crystal; case; theory; remark; result
a regular O atom (as a self-trapping site) near the interface of amorphous HfO2 on amorphous In3GaZn2O8; 1.3 Å into the amorphous In3GaZn2O8 from interface 1, at a site bonded to 1 Hf + 2 In; HSE06; "one site in one model; one charge is only metastable; the glass itself may hold the carrier; this method missed its lab check"; "vertical trap level ET − EV(a-In3GaZn2O8) for charge +1 → 0 1.38 eV; energy gained by relaxing the defect in charge state 0 from the geometry of charge state +1 1.45 eV; ΔQ (+1/0) 4.4 amu^½ Å"
interstitial O atom in the vicinity of the a-Al2O3/a-In3GaZn2O8 interface; 7.3 Å into amorphous In3GaZn2O8 from interface 2, bonded to 1 In + 1 O + 1 Zn at charge +2 and to 2 In + 2 Zn at charge -2; HSE06; "one site in one model; a metastable level; the glass itself may hold the carrier; this method missed its lab check; includes rebonding"; "vertical trap level ET − EV(a-In3GaZn2O8) for charge -1 → -2 2.83 eV; energy gained by relaxing the defect in charge state -2 from the geometry of charge state -1 1.40 eV; vertical trap level ET − EV(a-In3GaZn2O8) for charge -2 → -1 0.29 eV; energy gained by relaxing the defect in charge state -1 from the geometry of charge state -2 1.14 eV; ΔQ (-1/-2) 5.1 amu^½ Å"